Computed values

crystal	system	method	remark	result
initially adsorbate-free hexagonal La2O3(0001) bearing 7.5 adsorbed HBr per nm²	lateral cell area of 1.20 nm²	r2SCAN+rVV10	a rebuilt layer, which a real surface needn't reach	pre-modification mean Bader charge of surface O that becomes bonded to 1 added H -1.39 e; q_O from Bader analysis, averaged over surface O with 1 bonded added H, after modification -1.34 e; mean interatomic distance, prior to modification, along the O–La back bonds that stay intact, for surface O binding 1 added H 2.468 angstrom; final mean length of surviving O–La back bonds at surface O coordinated by 1 added H 2.554 angstrom
anatase TiO2(001) with 1.6 HCl per nm² adsorbed on the clean surface	lateral cell area of 1.28 nm²	r2SCAN+rVV10	a rebuilt layer, which a real surface needn't reach; the starting surface has a lower form	pre-modification mean Bader charge of surface O that becomes bonded to 1 added H -1.10 e; q_O from Bader analysis, averaged over surface O with 1 bonded added H, after modification -1.13 e; mean interatomic distance, prior to modification, along the O–Ti back bonds that stay intact, for surface O binding 1 added H 1.742 angstrom; final mean length of surviving O–Ti back bonds at surface O coordinated by 1 added H 1.748 angstrom